{"compound": "Hf diffusion in fcc Rh (bulk)", "method": "PBEsol", "remark": "the same calculation in r2SCAN missed its lab check", "migration barrier of the Hf_Rh–V_Rh complex [eV]": 1.96}
{"compound": "hafnium diffusion along the CSL heterointerface of Rh(111) and O-terminated low-quartz SiO₂(0001)", "system": "near-coincidence 13:4 cell, rotated through 13.9°, SiO₂ layer under -1.5% and -1.5% in-plane strain", "method": "RPBE", "remark": "the same calculation in r2SCAN missed its lab check; an idealized interface; metastable, as the host can rebuild around the defect", "Em of the Hf–vacancy complex on Rh sites, ∥ [1̄01] [eV]": 2.30, "Em of the Hf–vacancy complex on Rh sites, ∥ [12̄1] [eV]": 2.30, "migration activation energy Em of interstitial(cy) Hf parallel to [1̄01] [eV]": 2.06, "migration activation energy Em of interstitial(cy) Hf parallel to [12̄1] [eV]": 2.06}